Calculated properties

- Pb4SSeSn2Te4 (space group C2): AM05 (remark: doubtful: the cell and its end members may not have kept one structure) ΔE_mix vs. Imm2 Pb2SnSeTe2 and Imm2 Pb2SnSTe2 0.228 meV per atom